{"compound": "amorphous oxide of Ga and Zn in the atomic ratio 1:5", "system": "Zn atom (neighbours O at 2.00, 2.01, 2.02 and 2.16 Å; H at 1.77 Å; nearest metal Zn at 2.92 Å; 1.77 Å from the defect) at interstitial H (charge -1; as H on metal; nearest metals Zn at 1.8 Å, Zn at 1.8 Å, Zn at 2.6 Å, Zn at 2.8 Å and Zn at 2.8 Å)", "method": "r2SCAN ΔSCF", "remark": "not checked against measurements; a learned potential made the glass; usually not the lowest form at this charge; without the cell's charged background, about 0.2 eV higher per unit of positive charge", "core-electron binding energy shift ΔCEBE of Zn 2p from the Zn mean in the defect-free film [eV]": -0.49}
{"compound": "ordered AlSb0.5As0.5", "space_group": "#115", "system": "Er_Al center, alloy with an ordered atomic arrangement", "method": "HSE06", "only thermodynamically stable charge state [e]": 0.00}
{"compound": "amorphous oxide with a metal composition of In:Ga:Zn = 1:1:2", "system": "O atom (bonded to 1 Ga and 2 Zn; to 1 Ga and 3 Zn without the defect; 2.87 Å from the defect) at an O vacancy holding two H (charge 0; as two H on metals; the missing O was bonded to 1 In, 1 Ga and 2 Zn; nearest metals In at 2.1 Å, Zn at 2.1 Å, Zn at 2.1 Å, Ga at 2.5 Å and Zn at 3.4 Å)", "method": "LAK on r2SCAN geometries", "remark": "such values missed their lab check; a learned potential made the glass", "C_Q(¹⁷O) [MHz]": 5.44}
{"compound": "fourth intermediate in the aqueous cleavage of the Ge-N bond of GeF3-NHGe(OH)3 (a cluster model of the oxidised surface of a nitride of Ge) by HF2⁻", "system": "3 further explicit waters, etchant at 1 mol/L, associative path; at this point: adduct", "method": "ωB97M-V/SMD//B3LYP-D4", "Ge–N(leaving group) Wiberg bond index": 0.46, "central Ge atomic charge (IAO) [e]": 1.83, "partial charge on the leaving nitrogen from intrinsic atomic orbital analysis [e]": -0.89, "Wiberg bond index of the newly formed Ge–O bond": 0.54}